- WTiC₂ [Pmm2], Ta-for-Ti substitution, 1 of 8 replaced: hybrid DFT (HSE06) substitution energy E_sub -0.43 eV
- CuHg₂AlTe₃Se [Pc]: DFT (LDA) (remark: doubtful: it includes the strain energy of another functional's geometry) formation energy -0.23 eV per atom
- CaRh₂B₂ [Fddd]: DFT (LDA) calculated band gap 0.00 eV
- CaCu₇O₁₂ [Im-3], neutral Cu vacancy (6-fold site), pure-element reservoirs, 40-atom supercell: SOGGA (remark: doubtful: it includes the strain energy of another functional's geometry) energy of formation 4.19 eV
- Sr₂Cu₄GeAs₃ [P-4m2], neutral Ge-on-As antisite defect (5-fold site), supercell of 30 atoms: N12 near-Fermi-level density of states (DOS, window half-width ≈ 0.4 eV) 0.329 states/eV per atom
- SrAg₅Se₄ [Immm], (100) facet, slab thickness = 6.3 Å: DFT (PBEsol) work function 4.34 eV
- K₃Na₃Bi₂ [P3m1], (11-20) facet, slab thickness = 14.1 Å: DFT (PBEsol) E_surf 0.30 J m⁻²
- TiVNi₂SiGe₃ [C2/m]: MACE-MPA-0 (machine-learned potential) K0 158 GPa
- alpha-Sn [Fd-3m], Co substitutional, 1 of 32 replaced: DFT (r2SCAN) substitution energy E_sub 1.90 eV
- BaAg2Sb2 [P4/nmm], (110) surface, 9.5 Å film: DFT (r2SCAN) work function 4.05 eV
- double perovskite LiLa₂NbO₆, (010) facet, slab thickness = 11.5 Å: hybrid DFT (HSE06) E_surf 0.97 J m⁻²
- Y₃Rh₈Ga [Cm], neutral Rh vacancy (site 1 of 4), supercell of 36 atoms: hybrid DFT (HSE06) near-Fermi-level density of states (DOS, window half-width ≈ 0.4 eV) 0.620 states/eV per atom
- Sc₃Rh₂Ag [P4/mmm], neutral Ag vacancy, supercell of 24 atoms: DFT (PBEsol) near-Fermi-level density of states (DOS, window half-width ≈ 0.4 eV) 0.690 states/eV per atom
- Nb₃V₈Ru [R3m]: DFT (PBEsol) K0 208 GPa
- TiCoNi₄Al₄ [P1], neutral Ni vacancy (next to 6 Al and 2 Ti), supercell of 30 atoms: DFT (r2SCAN) average outward displacement of the defect's nearest neighbors -0.051 Å, greatest distance moved by any host atom 0.110 Å
- α-Na₂Cr₂O₇, Cl-for-O substitution (site 1 of 7), 1 of 28 replaced: DFT (PBEsol) (remark: doubtful: it relaxed to a cell whose proportions differ from the given one's by over 8%) total magnetization of the cell 1 μ_B, largest single-site spin moment (m_max) 0.653 μ_B
- A15 Nb3Sn [Pm-3n], Mo substituting for Nb, 1 in 24: hybrid DFT (HSE06) (remark: doubtful: it includes the strain energy of another functional's geometry) substitution energy E_sub 0.07 eV
- Sc₂Te₃ [R-3], (10-10) facet, slab thickness = 8.1 Å: DFT (r2SCAN) E_surf 0.54 J m⁻²
- BaSn₂O₃ [Imma]: DFT (PBEsol) formation energy -1.84 eV per atom
- SrCa2Al [P4mm], (110) surface, 8.2 Å film: DFT (r2SCAN) E_surf 0.55 J m⁻²
- HfCuSi₂ [P4/nmm], (100) facet, slab thickness = 3.7 Å: DFT (LDA) work function 4.27 eV
- Sc2GaAlN4 [C2/m]: DFT (r2SCAN) average volume per atom 10.1 A^3/atom
- ZrTi₆Sn₄ [R-3m]: PET-OMAD-S (machine-learned potential) average volume per atom 18.7 A^3/atom
- Hf₃CuZn₈ [Cm], neutral interstitial N, pure-element reservoirs, 36-atom supercell: DFT (r2SCAN) energy of formation -0.94 eV
- Co₂VSiGe [Cmcm]: r2SCAN+rVV10 (remark: doubtful: it includes the strain energy of another functional's geometry) formation energy -0.11 eV per atom
- Ge3Si [Pmm2], As substituting for Ge (next to 4 Ge), 1 in 24: DFT (r2SCAN) substitution energy E_sub 0.56 eV
- Ru₃Co₅ [Cmm2], neutral Co vacancy (next to 6 Co and 6 Ru), 32-atom host supercell, Ru-rich regime: r2SCAN+rVV10 (remark: doubtful: it includes the strain energy of another functional's geometry) energy of formation 2.25 eV
- B19 TiAu [Pmma], Hf-for-Ti substitution, 1 of 16 replaced: PBEsol+DMFT largest lasting magnetic moment of any d shell in the paramagnetic regime 0.663 μ_B, maximum instantaneous local moment of a d shell 1.765 μ_B
- Zr₆B₂CS₃ [P-1], Se-for-S substitution (site 1 of 2), 1 of 9 replaced: hybrid DFT (HSE06) substitution energy E_sub 0.69 eV
- Cu3In2 [P-3m1]: vdW-DF2 near-Fermi-level density of states (DOS, window half-width ≈ 0.4 eV) 0.225 states/eV per atom
- Ru, As substitutional, 1 of 36 replaced: DFT (r2SCAN) substitution energy E_sub 0.79 eV
- H₆AlO₄I [C2/c], Sn-for-Al substitution, 1 of 4 replaced: DFT (r2SCAN) total magnetization of the cell 1 μ_B, largest single-site spin moment (m_max) 0.239 μ_B